Simulation summary

Calculations on CaCuN (P4_2/mmc, No. 131) with PBEsol yield a volume of 14.9 Å³ per atom.
With r2SCAN, we obtain for Y2Zn4AlGa3 (C222, No. 21) (remark: without LO-TO splitting) a highest zone-center phonon frequency of 293 cm⁻¹.
Calculations on RuPtO4 (Cmmm, No. 65) with HSE06 (remark: doubtful: the run may have ended in a false, metastable or unconverged electronic or spin state) yield a density of states within about 0.2 eV of the Fermi level of 0.211 states/eV per atom.
Calculations on Lu2OSeF2 (R-3m, No. 166) (-1% biaxial strain parallel to (11-20)) with r2SCAN (remark: without LO-TO splitting) yield a highest zone-center phonon frequency of 554 cm⁻¹.
Calculations on CoAgInSe3 (Cm) with TASK (remark: not the ground state) yield a net magnetic moment of 0.50 μB per atom.
With vdW-DF3-opt2, we obtain for NaCa2AlS4 (I-42m, No. 121) a formation energy of -1.69 eV per atom.
Calculations on NbMo2Si6 (C222) (+1% biaxial strain in the (001) plane) with r2SCAN yield a lattice constant a of 4.730 Å, a lattice constant b of 8.134 Å, a lattice constant c of 6.507 Å, a density of 6.013 g/cm³, a mean distance to the nearest neighbour of 2.543 Å and a shortest distance from Nb to its first shell of neighbours of 2.587 Å.
Calculations on CaAgZnSi2 (I-4m2) (+3% biaxial strain in the (001) plane, other dimensions held) with HSEsol (remark: without LO-TO splitting) yield a highest zone-center phonon frequency of 449 cm⁻¹.
With PET-OMat-S (machine-learned potential), we obtain for Nb8Ag (I4/mmm) a volume of 18.3 Å³ per atom.
Calculations on Y2Zn3Al (Cm, No. 8) with r2SCAN yield a lattice constant a of 10.34 Å, a lattice constant b of 4.448 Å, a lattice constant c of 7.169 Å, a density of 5.537 g/cm³, a mean distance to the nearest neighbour of 2.721 Å and a β of the conventional cell of 133.2 °.
With PBEsol, we obtain for Ba2Ag2CoO2Se2 (I4/mmm, No. 139) a net magnetic moment of 0.26 μB per atom.
With LDA, we obtain for bromellite (beryllium oxide) (uniaxial [1-100] strain of +2%, laterally clamped) a computed smallest direct gap of 7.420 eV. Experiment gives unstrained BeO (P63mc) a band gap of 10.6 eV.